First-principles data

formula & space group & case & method & ΔV/V$_0$ [%] \\
\hline
SnWO$_5$ & I4mm & at 1.5 GPa & DFT-PBE & -1.392 \\
PbSb$_2$O$_6$ & R$\bar{3}$m & at 4.5 GPa & DFT-PBE & -3.495 \\
LaSb$_2$FeO$_6$ & R3 & at 5 GPa & DFT-PBEsol & -8.540 \\
Zn$_3$InAlO$_6$ & R3m & at 9 GPa & DFT-PBEsol & -5.559 \\
PbMg$_3$S$_4$ & R3m & at 1.5 GPa & DFT-PBEsol & -2.787 \\
As$_2$OTe$_2$ & P4/nmm & at 4 GPa & PBE+D3(BJ) & -5.667 \\
AgCu$_{11}$Al$_4$ & P$\bar{4}$m2 & at 6 GPa & DFT-PBE & -4.173 \\
Ga$_3$AlN$_2$As$_2$ & P3m1 & at 10 GPa & DFT-PBE & -9.069 \\